* orthorhombic Cd3ZnTe4 in Amm2, #38: DFT-LDA calculated E_g^dir 0.450 eV